DFT results

Q: What does r²SCAN+rVV10 give for a free-standing (011) film of 8 cation layers cut from polar orthorhombic (Pca21) HfO2 (polar axis c, with 4 H2O taken up on each face and 1 × (H⁺ taken off on the positive face and H⁺ added on the negative face) per 37 Å² cell) (remark: not checked against measurements)?
A: The surface stress f_xx (x along the 5.22 Å cell edge, tensile > 0) is -1.18 N/m, the surface stress f_⊥ (perpendicular to the 5.22 Å cell edge, positive for tension) is 0.38 N/m and the absolute shear surface stress along the 5.22 Å lattice vector is 0.18 N/m.